Calculations on the reaction GaCl(g) + H* → GaHCl* (insertion in a surface bond) at a surface N atom on hydrogen-terminated InN(000-1) surface (H on 3 of every 4 surface atoms, 1.30 nm² slab cell) with rev-vdW-DF2//r²SCAN+rVV10 (remark: not checked against measurements) yield an activation barrier relative to the adsorbed state of 1.87 eV, a ΔE‡ measured from the infinitely separated reactants of 0.40 eV and a reverse activation barrier E$_a$(rev) of 0.87 eV.

With r²SCAN+rVV10, we obtain for the etch step SOCl2(g) → 2 Cl (each on 1 Si) + SO (on 1 C and 1 Si) (SOCl2 breaking its S-Cl bond) on uncovered 4H-SiC(11-20) (lateral cell area of 1.07 nm²) (remark: not checked against measurements; no saddle was found) an E$_a$ from the initial state of the path of 0.00 eV.

With r²SCAN+rVV10, we obtain for the etch step (*NH)2(*O)SiF + HF(g) + H2O(g) → (*NH)2SiF2 + *OH + H2O(g) (HF breaking the Si-O back bond, with H2O as the proton's relay) on NH$_2$/OH/NH-terminated a-Si$_2$N$_2$O (1.7, 3.4 and 3.4 groups/nm², respectively) (initial-state bond distances at the Si site: 1.59 Å to F, 1.64 Å to O, 1.69 and 1.71 Å to N, with the 1.64 Å bond breaking, surface cell of 1.18 nm²) (remark: this method missed its lab check on barriers; a lower path may exist; a proton is already shared or passed in the adsorbed state; its edge-sharing tetrahedra may be unusually reactive; one patch of a glass that a learned potential made; one site of one small amorphous model; the surface is metastable, as it has a lower form) an activation barrier relative to the adsorbed reactants of 2.26 eV.

Calculations on the reaction O-AlMeCl* + N2O → O-AlCl(OMe)* + N2 (oxidant's insertion; following O-H* + AlMe2Cl → O-AlMeCl* + CH4; the grafted Al is bonded to one O and two OH of the surface) on hydroxylated α-Al$_2$O$_3$(0001), with 15.3 bridging OH per nm² (periodic cell with a 1.37 nm² cross section) with r²SCAN+rVV10 (remark: not checked against measurements) yield an energy barrier relative to the adsorbed reactants of 1.61 eV, an energy of the activated complex with the isolated reactants taken as zero of 1.23 eV, a reverse barrier height measured from the adsorbed product state of 4.89 eV and an overall activation energy (maximum energy increase from any state to any later state, including desorption) of 1.61 eV.